DFT-r2SCAN run on non-crystalline In-Ga oxide of metal composition In:Ga = 1:5, O atom (bonded to 1 In and 2 Ga; 2.80 Å from the defect) at interstitial H (charge -1; as H on metal; nearest metals Ga at 1.5 Å, Ga at 2.5 Å, In at 2.5 Å, Ga at 3.0 Å and Ga at 3.2 Å) (remark: not checked against measurements; a learned potential made the glass; usually not the lowest form at this charge; includes a lasting rearrangement of the glass; without the cell's charged background, about 0.2 eV higher per unit of positive charge; with the core hole its sign may differ) finished: initial-state O 1s core-level shift (CLS) from the mean O binding energy in the defect-free film = -0.07 eV, O 1s binding energy shift in the initial-state approximation, relative to the same atom without the defect = 0.24 eV